* gas-phase dissociation ScMe2(OH)⁻ → ScMe(OH)⁻ + CH3: ωB97M-V//ωB97X-D3(BJ) (remark: not checked against measurements) reaction energy for dissociation at 0 K 2.68 eV
* the gas-phase dissociation GaMe2(CF3)⁻ → GaMe2 + CF3⁻: ωB97M-V//ωB97X-D3(BJ) (remark: not checked against measurements) reaction energy for dissociation at 0 K 2.10 eV
* gas-phase elimination of an atomic bromine anion from MnOBr⁻ to leave MnO: ωB97M-V//ωB97X-D3(BJ) (remark: not checked against measurements) reaction energy for dissociation at 0 K 2.65 eV
* breakup of free RhF(OH)⁺ into the OH⁺ fragment ion and its neutral partner RhF: ωB97M-V//ωB97X-D3(BJ) (remark: not checked against measurements) reaction energy for dissociation at 0 K 6.35 eV
* gas-phase dissociation CFCl3⁺ (in loosely held pieces) → CCl3 + F⁺: ωB97M-V//ωB97X-D3(BJ) (remark: not checked against measurements) reaction energy for dissociation at 0 K 10.82 eV
* the gas-phase dissociation SiCl3(OSiMe3)⁺ → SiCl2(OSiMe3) + Cl⁺: ωB97M-V//ωB97X-D3(BJ) (remark: not checked against measurements) reaction energy for dissociation at 0 K 8.29 eV
* the gas-phase dissociation ReH4⁻ → ReH3 + H⁻: ωB97M-V//ωB97X-D3(BJ) (remark: not checked against measurements; a ground state's spin is unsure) reaction energy for dissociation at 0 K 3.58 eV
* gas-phase dissociation MoOCl(NEt2)⁻ → MoO(NEt2) + Cl⁻: ωB97M-V//ωB97X-D3(BJ) (remark: not checked against measurements) reaction energy for dissociation at 0 K 2.31 eV
* gas-phase dissociation C5Me5H⁺ → C5Me5 + H⁺, parent molecule: pentamethylcyclopentadiene: ωB97M-V//ωB97X-D3(BJ) (remark: not checked against measurements) reaction energy for dissociation at 0 K 9.73 eV
* gas-phase dissociation Ir(MeCp)2⁺ → Ir(MeCp) + MeCp⁺: ωB97M-V//ωB97X-D3(BJ) (remark: not checked against measurements; a ground state's spin is unsure) reaction energy for dissociation at 0 K 8.80 eV
* the gas-phase dissociation Rh(PF3)4⁺ → Rh(PF3)3 + PF3⁺: ωB97M-V//ωB97X-D3(BJ) (remark: not checked against measurements) reaction energy for dissociation at 0 K 5.79 eV
* gas-phase cleavage of the parent ion SnF3(OH)⁺ into the fragment ion SnF2(OH)⁺ and atomic F: ωB97M-V//ωB97X-D3(BJ) (remark: not checked against measurements) reaction energy for dissociation at 0 K 1.91 eV
* reaction AlHCl⁺(g) → AlCl(g) + H⁺(g): ωB97M-V//ωB97X-D3(BJ) (remark: not checked against measurements) reaction energy for dissociation at 0 K 7.47 eV
* gas-phase dissociation In(NMe2)2⁻ → In(NMe2) + NMe2⁻: ωB97M-V//ωB97X-D3(BJ) (remark: not checked against measurements) reaction energy for dissociation at 0 K 2.17 eV
* the gas-phase dissociation CH2=CMeCOOMe⁺ → CH3OC(O)CCH2 + CH3⁺, parent molecule: methyl methacrylate: ωB97M-V//ωB97X-D3(BJ) (remark: not checked against measurements) reaction energy for dissociation at 0 K 4.69 eV
* gas-phase cleavage of the parent ion NiO2⁺ into the fragment ion NiO⁺ and atomic O: ωB97M-V//ωB97X-D3(BJ) (remark: not checked against measurements; spin-contaminated) reaction energy for dissociation at 0 K 1.40 eV